Computed values

Q: What does AM05 give for the (110) surface of rock-salt ZrN [Fm-3m] (8.0 Å film)?
A: The calculated band gap is 0.0 eV.
In experiments on bulk ZrN (NaCl type, Fm-3m), the band gap is 0 eV (a metal, no gap).

Q: What does DFT-PBE give for the (100) surface of β-Ga2O3 [C2/m] (18.2 Å film)?
A: The calculated band gap is 2.0 eV.
Experiment gives bulk Ga2O3 (β, C2/m) an optical gap of 4.7 eV (single crystal, (100) face, UV transmission).